{"formula": "Sn₂SSe", "sg": "R3̄m, No. 166", "case": "ordered R3̄m structure with 38% unlike-atom pairs", "xc": "DFT-PBE", "energy per atom referenced to the R3̄m-ordered phase with 12% unlike pairs [meV per atom]": 0.188}